First-principles data

| Formula | Symmetry | Functional | Result |
|---|---|---|---|
| Ba₃LaAs₃ | #161 | HSEsol | calculated direct gap E_g^dir 1.35 eV; D_calc 5.66 g/cm^3; energy relative to the most stable decomposition products -12 meV/atom |
| Mn₄CoGa | #44 | r²SCAN | formation energy from the elements -0.15 eV/atom |
| Rb₆V₁₁O₂₈ | #6 | r2SCAN+U | D_calc 3.72 g/cm^3; energy relative to the most stable decomposition products 29 meV/atom |
| CsTi₂F₉ | #123 | r²SCAN | V/N 20.8 A^3/atom |
| ZrBeC | #187 | GGA-PBEsol | net magnetic moment μ 0.00 μ_B/atom |
| LaRh₂B₂ | #70 | r²SCAN | formation energy from the elements -0.76 eV/atom |
| cesium tribromocuprate(II) (CsCuBr₃) | #20 | r2SCAN+rVV10 | maximum local magnetic moment 0.36 μ_B; magnetic polarization J 0.00 T; energy advantage of parallel spin alignment over the best alternative arrangement -24 meV per magnetic atom |
| LuCuTeSe | #156 | r²SCAN | V/N 25.0 A^3/atom |